La4FeGa3O12 (space group P-1) by r²SCAN+U and HSE06 => highest polar longitudinal frequency 684 cm-1
TmRuGa3 (space group Pm-3m) by DFT-r2SCAN => superconducting temperature at other mu star without 4f moments (0.10) 0.31 K, superconducting temperature at other mu star without 4f moments (0.16) 0.00 K
lithium hexafluoroaurate (LiAuF6) (space group R-3), n-type conduction by r²SCAN with spin–orbit coupling (remark: The electrons are so heavy that they may hop rather than move in bands, which the calculation assumes) => Seebeck coefficient at 600 K (doping 1e+18 per cm³) -890 μV/K, Seebeck coefficient at 600 K (doping 1e+19 per cm³) -691 μV/K, Seebeck coefficient at 600 K (doping 1e+20 per cm³) -493 μV/K, Seebeck coefficient at 600 K (doping 1e+21 per cm³) -293 μV/K
cadmium diarsenide (CdAs2) (space group I4122), T/K = 300 by r²SCAN+rVV10 => cubic forces at classical thermal displacements percent of harmonic 17, four phonon percent of heat carrying phonons scattering 12, tunnelling percent of conductivity 3
BaAg2SiTeSe3 (space group P1) by r²SCAN+rVV10 and r²SCAN => largest longitudinal e 0.31 C/m², largest longitudinal d 8.6 pC/N, largest shear d 16.9 pC/N, size of hydrostatic d 5.3 pC/N, largest longitudinal g 68.4 mV m/N, largest thickness coupling k2 1.5 %
YPtP (space group P-6m2) by PBEsol with spin–orbit coupling => resistivity at 300 K (a) 32 μΩ cm, resistivity at 300 K (c) 28 μΩ cm
LiBaAs (space group P-6m2), n-type conduction by HSE06 with spin–orbit coupling => Seebeck coefficient at 600 K (doping 1e+18 per cm³) -438 μV/K, Seebeck coefficient at 600 K (doping 1e+19 per cm³) -250 μV/K, Seebeck coefficient at 600 K (doping 1e+20 per cm³) -133 μV/K, Seebeck coefficient at 600 K (doping 1e+21 per cm³) -132 μV/K
BaMn(BO3)2 (space group R-3), at 600 K by r²SCAN+U => cubic forces at classical thermal displacements percent of harmonic 20, four phonon percent of heat carrying phonons scattering 17, tunnelling percent of conductivity 13
Nb2CTeSe (space group P3m1) by DFT-r2SCAN => electron phonon coupling lambda 0.31, three lowest branches share of lambda 18 %, superconducting temperature 0.00 K, superconducting temperature anisotropic 0.00 K, Sommerfeld coefficient with phonon enhancement 2.9 mJ/(K² mol of formula units), states of both spins at Fermi level 0.19 per eV per atom
Ca6MnN5 (space group P63/mcm), T/K = 300 by DFT-r2SCAN => median free path (heat carriers) 25 nm, median speed (heat carriers) 3.7 km/s, median lifetime (heat carriers) 5.7 ps
Na2MgSiO4 (space group Pc) by DFT-r2SCAN => percent change of axes for 1 percent of volume (a) 0.43, percent change of axes for 1 percent of volume (b) 0.40, percent change of axes for 1 percent of volume (c) 0.26
SrLa2Te4 (space group I-42d) by r²SCAN and r²SCAN+rVV10 (remark: signs depend on the cell's orientation) => electrons' part of the Pockels coefficient (r41) -0.60 pm/V, electrons' part of the Pockels coefficient (r63) -0.59 pm/V
BiScO3 (space group C2/c), holes by r²SCAN with spin–orbit coupling => Seebeck coefficient at 300 K (doping 1e+18 per cm³) 700 μV/K, Seebeck coefficient at 300 K (doping 1e+19 per cm³) 502 μV/K, Seebeck coefficient at 300 K (doping 1e+20 per cm³) 309 μV/K, Seebeck coefficient at 300 K (doping 1e+21 per cm³) 142 μV/K
AlCr4S8 (space group F-43m) by DFT-r2SCAN => mean phonon frequency (Al) 314 cm-1, mean phonon frequency (Cr) 201 cm-1, mean phonon frequency (S) 256 cm-1
Ba2Co2ClF7 (space group P21/m), T/K = 300 by r²SCAN+U => frequency below which heat is carried (50%) 43 cm-1, frequency below which heat is carried (90%) 255 cm-1
BaAg2O2 (space group I41/amd) by DFT-r2SCAN => isochoric specific heat at 298 K 0.291 J/(g K)
Rb2KYF6 (space group P21/c) by DFT-r2SCAN => electronic permittivity 2.00, ionic permittivity 5.57, refractive index 1.41, birefringence 0.005, reflectance below the gap 0.029, electronic polarisability 11.7 Å³ per formula unit
zirconium tungstate (ZrW2O8) (space group Pmn21) by DFT-r2SCAN (remark: signs depend on the cell's orientation) => Pockels coefficient (r33) 2.88 pm/V, Pockels coefficient (r23) 2.42 pm/V, Pockels coefficient (r42) 1.55 pm/V, Pockels coefficient (r13) 0.80 pm/V, Pockels coefficient (r51) 0.66 pm/V
BiSe2 (space group C2/m), holes by HSE06 with spin–orbit coupling => Seebeck coefficient at 900 K (doping 1e+18 per cm³) 314 μV/K, Seebeck coefficient at 900 K (doping 1e+19 per cm³) 428 μV/K, Seebeck coefficient at 900 K (doping 1e+20 per cm³) 250 μV/K, Seebeck coefficient at 900 K (doping 1e+21 per cm³) 109 μV/K
β-LiAsSe2, n-type conduction by HSE06 with spin–orbit coupling => Seebeck coefficient at 300 K (doping 1e+18 per cm³) -501 μV/K, Seebeck coefficient at 300 K (doping 1e+19 per cm³) -306 μV/K, Seebeck coefficient at 300 K (doping 1e+20 per cm³) -129 μV/K, Seebeck coefficient at 300 K (doping 1e+21 per cm³) -29 μV/K
Pr3WO6Cl3 (space group P63/m) by DFT-r2SCAN => highest polar longitudinal frequency 667 cm-1
RbAuF6 (space group R-3), free holes by HSE06 with spin–orbit coupling (remark: The holes are so heavy that they may hop rather than move in bands, which the calculation assumes) => Seebeck coefficient at 900 K (doping 1e+18 per cm³) 857 μV/K, Seebeck coefficient at 900 K (doping 1e+19 per cm³) 658 μV/K, Seebeck coefficient at 900 K (doping 1e+20 per cm³) 460 μV/K, Seebeck coefficient at 900 K (doping 1e+21 per cm³) 257 μV/K
AgZrO(AsO4) (space group C2/c) by DFT-r2SCAN => strongest infrared line 425 cm-1, strongest infrared line's intensity 1394 km/mol, total infrared intensity 7918 km/mol, highest polar longitudinal frequency 899 cm-1
BaLaMnNbO6 (space group P1) by r²SCAN+U => rms displacement at 298 K (Mn, a) 0.075 Å, rms displacement at 298 K (Mn, b) 0.077 Å, rms displacement at 298 K (Mn, c) 0.077 Å, rms displacement at 298 K (Nb, a) 0.062 Å, rms displacement at 298 K (Nb, b) 0.064 Å, rms displacement at 298 K (Nb, c) 0.063 Å